Computed values

Compound & Symmetry & Functional & m_e* [m0] \\
\hline
ordered Sc0.875Ga0.125N & I4/mmm, no. 139 & TASK & 0.29 \\